r²SCAN ΔSCF on r²SCAN+rVV10 geometries run on bare α-Al2O3(0001), Ga atom (bonded to 3 C, and to O of the surface) of intact adsorbed GaMe3, coverage 0.73 per nm² (remark: its lab check passed, but had no case like this; its calibration, in a metal, may not carry over; at best metastable, as a reacted form is lower) finished: Ga 2p3/2 core ionization energy (relative to the vacuum level of the surface with no adsorbate, calibrated using one experimental peak) = 1122.70 eV